[one-shot HSE06 on r2SCAN+rVV10 orbitals and geometries] a free-standing (110) film of 6 cation layers cut from tetragonal (P42/nmc) ZrO2, indexed on a 3.6 × 3.6 × 5.2 Å cell, with 1 H2O taken up on each face per 26 Å² cell (remark: not checked against measurements; it may have no barrier to the lower form; only metastable): formation energy relative to monoclinic P21/c bulk and gas-phase H₂O at 0 K = 312.6 meV per cation
[HSE06 on r2SCAN+rVV10 geometries] a free-standing (100) film of 2 cation layers cut from polar orthorhombic (Pca21) Hf0.5Zr0.5O2, polar axis c, Hf and Zr in alternate planes, with 2 H2O taken up on each face per 26 Å² cell (remark: not checked against measurements): formation energy relative to monoclinic P21/c bulk and gas-phase H₂O at 0 K = 70.3 meV per cation, energy of the parent bulk crystal relative to the bulk monoclinic (P21/c) phase = 66.5 meV per cation
[PBEsol on r2SCAN+rVV10 geometries] freestanding (001)-oriented tetragonal HfO₂ (P42/nmc) thin film with a thickness of 8 cation layers, hkl in the 3.6 × 3.6 × 5.2 Å cell setting, 2 H₂O/25 Å² adsorbed on each face (remark: not checked against measurements; it may have no barrier to the lower form; only metastable): formation energy relative to monoclinic P21/c bulk and gas-phase H₂O at 0 K = 151.2 meV per cation